Calculated properties

NiCo5 [P2/m] by r²SCAN -> mean Co-site bond distance (CN = 12) 2.474 angstrom